Task: estimate the r2SCAN result for AlN:Ca,Hf (8.33 and 8.33 cat%, respectively), layered hexagonal structure with the layers fixed flat (wz (0001) in-plane lattice, ε∥ = 0%, 1 SQS, Al₄₀Ca₄Hf₄N₄₈) (remark: not checked against measurements).
Answer: energy relative to the wurtzite film 369.7 meV per formula unit

Task: estimate the r2SCAN result for AlN:Zn,Zr (16.7 and 16.7 cat%, respectively), layered hexagonal structure with the layers fixed flat (wz (0001) in-plane lattice, ε∥ = -3%, 1 SQS, Al₃₂Zn₈Zr₈N₄₈) (remark: not checked against measurements).
Answer: energy relative to the wurtzite film 502.5 meV per formula unit

Task: estimate the HSE06 on r²SCAN+rVV10 geometries result for layered hexagonal (held flat) GaN with Lu on 33.3% of the cation sites (clamped to the wurtzite phase's (0001) plane at -1% biaxial strain, one quasi-random Ga32Lu16N48 cell) (remark: not checked against measurements).
Answer: energy relative to the wurtzite film 406.7 meV per formula unit

Q: What does r²SCAN+rVV10 give for GaN:In (16.7 cat%), layered hexagonal structure with the layers fixed flat (wz (0001) in-plane lattice, ε∥ = +3%, 1 SQS, Ga₄₀In₈N₄₈) (remark: not checked against measurements)?
A: The energy relative to the wurtzite film is 412.2 meV per formula unit.